First-principles data

Formula; Case; Method; Remark; Ga 1s XPS binding energy shift (initial-state approximation) referenced to the mean of all Ga sites in the defect-free film [eV]; Initial-state Ga 1s core-level shift (CLS) from the same atom's binding energy in the pristine structure [eV]
amorphous In-Ga oxide (In:Ga = 1:5); "Ga atom (bonded to 4 O; 3.64 Å from the defect) at an O vacancy holding one H (charge +1; as H on metal; the missing O was bonded to 1 In and 2 Ga; nearest metals Ga at 1.9 Å, Ga at 2.1 Å, In at 2.2 Å, Ga at 3.6 Å and Ga at 3.6 Å)"; DFT-r2SCAN; "not checked against measurements; a learned potential made the glass; without the cell's charged background, about 0.2 eV higher per unit of positive charge; with the core hole its sign may differ"; -0.17; 0.08
amorphous Ga2O3 (a-Ga2O3); "Ga atom (bonded to 4 O; 3.19 Å from the defect) at interstitial H (charge -1; as a hydroxyl; nearest metals Ga at 2.5 Å, Ga at 2.6 Å, Ga at 2.9 Å, Ga at 3.2 Å and Ga at 3.2 Å)"; DFT-r2SCAN; "not checked against measurements; a learned potential made the glass; it may ionize in a larger cell; metals trap two of the electrons; without the cell's charged background, about 0.2 eV higher per unit of positive charge; with the core hole its sign may differ"; -0.15; 0.00